{"formula": "barium difluoride", "sg": "Fm-3m, No. 225", "case": "fluorite structure, (111)[11-2] shear, other stress components relaxed", "xc": "DFT-r2SCAN", "remark": "past the first instability in r2SCAN", "minimum eigenvalue of the acoustic tensor at 28% shear strain [GPa]": 4.5, "minimum eigenvalue of the acoustic tensor at 31.5% shear strain [GPa]": -0.4, "minimum eigenvalue of the acoustic tensor at 35% shear strain [GPa]": -5.9}
{"formula": "Al3Sc", "sg": "Pm-3m", "case": "L12 structure, in shear on (110) along [1-10], other stresses relaxed", "xc": "DFT-r2SCAN", "minimum eigenvalue of the acoustic tensor at 17.5% shear strain [GPa]": 4.8}
{"formula": "chromium disilicide", "sg": "P6222, No. 180", "case": "C40 phase, under uniaxial tensile stress along [2-1-10]", "xc": "DFT-r2SCAN", "smallest Christoffel matrix eigenvalue ρv² over all directions at 15% tensile strain [GPa]": 31.7}
{"formula": "titanium monoaluminide", "sg": "P4/mmm, No. 123", "case": "L1_0 structure, under hydrostatic tension", "xc": "DFT-r2SCAN", "remark": "run without spin, though a magnetic state lies lower at the highest stress", "lowest acoustic tensor eigenvalue ρv² at 14% average linear strain [GPa]": 19.9}
{"formula": "CuPd", "sg": "Pm-3m, No. 221", "case": "under uniaxial tension along [100], all other stress components relaxed", "xc": "DFT-r2SCAN", "remark": "past the first instability in r2SCAN", "smallest Christoffel matrix eigenvalue ρv² over all directions at 3.1% tensile strain [GPa]": 12.4, "smallest Christoffel matrix eigenvalue ρv² over all directions at 3.8% tensile strain [GPa]": 10.6, "smallest Christoffel matrix eigenvalue ρv² over all directions at 4.4% tensile strain [GPa]": 9.2, "smallest Christoffel matrix eigenvalue ρv² over all directions at 5.6% tensile strain [GPa]": 7.3}
{"formula": "metallic silver", "sg": "Fm-3m, No. 225", "case": "(001)[110] shear loading, all other σij = 0", "xc": "DFT-r2SCAN", "minimum eigenvalue of the acoustic tensor at 10.5% shear strain [GPa]": 2.1}
{"formula": "AlMo3", "sg": "Pm-3n, No. 223", "case": "Cr3Si structure, under uniaxial tensile stress along [100]", "xc": "DFT-r2SCAN", "remark": "past the first instability in r2SCAN", "smallest Christoffel matrix eigenvalue ρv² over all directions at 20% tensile strain [GPa]": 28.2}
{"formula": "cobalt metal", "sg": "P63/mmc, No. 194", "case": "under uniaxial tension along [0001], all other stress components relaxed", "xc": "DFT-PBEsol", "smallest Christoffel matrix eigenvalue ρv² over all directions at 7.5% tensile strain [GPa]": 61.4, "smallest Christoffel matrix eigenvalue ρv² over all directions at 10% tensile strain [GPa]": 46.9}
{"formula": "Si2N2O", "sg": "Cmc21", "case": "sinoite structure, axes c < b < a, in tension along [001], other stresses relaxed", "xc": "DFT-r2SCAN", "smallest Christoffel matrix eigenvalue ρv² over all directions at 17.5% tensile strain [GPa]": 45.3}
{"formula": "TaAl3", "sg": "I4/mmm", "case": "D022 structure, in uniaxial strain normal to (001), lateral lattice held", "xc": "DFT-r2SCAN", "smallest Christoffel matrix eigenvalue ρv² over all directions at 12% tensile strain [GPa]": 46.8, "smallest Christoffel matrix eigenvalue ρv² over all directions at 15% tensile strain [GPa]": 38.0}